Calculated properties

Q: What does DFT-r2SCAN give for S on O's site next to interstitial H in alpha-quartz SiO2 (P3221) (net spin 0 μB at charge +1 and 1 μB at charge 0, in a metastable form at charge 0) (remark: one charge is never the lowest (negative U); one vibration describes it poorly; from an extrapolated curve; such values missed their lab check)?
A: The mean number of phonons emitted (Huang–Rhys factor) on relaxing in charge state 0 from the charge +1 geometry is 39.